DFT results

hydroxylated α-cristobalite SiO2(101) (single silanols, 4.9 OH/nm²), reaction O-Ti(OEt)3* + H2O → O-Ti(OH)(OEt)2* + EtOH (co-reactant's ligand exchange; following O-H* + Ti(OEt)4 → O-Ti(OEt)3* + EtOH; the grafted Ti is bonded to one O of the surface), calculated in a cell of 1.63 square nanometers
functional: HSE06-D3(BJ)//r²SCAN+rVV10 with a ωB97M-V cluster correction
remark: r2SCAN+rVV10 missed its lab check on barriers
Ea (from the adsorbed state): 0.45 eV
transition-state energy relative to the separated reactants: -0.22 eV
Ea,rev (from adsorbed products): 0.37 eV
largest energy rise from any state to any later state along the reaction coordinate, including product desorption: 1.00 eV

oxygen-deficient Hf0.5Zr0.5O2 in the antipolar Pbca phase, with 3.12% of oxygen sites empty and no charge compensation, polar-phase (111) in-plane lattice, ε∥ = 0%, this phase in its lowest-energy epitaxial orientation, single quasirandom Hf16Zr16O62 supercell
functional: r²SCAN+rVV10
mean Bader net atomic charge on hafnium: 2.72 e
mean Bader net atomic charge on zirconium: 2.55 e
mean Bader net atomic charge on oxygen: -1.36 e